rev-vdW-DF2 predicts that SiH3N(CH3)2 adsorbed on Si-terminated NbSi2(10-12) precovered with 3.9 N(CH3)2 per nm² (1.53 nm² cell) (remark: an adsorbed state may be short-lived) has a C-N bond length within the adsorbate of 1.45 Å, a N-Si bond length within the adsorbate of 1.73 Å and a longest Si-H bond length within the adsorbate of 1.50 Å.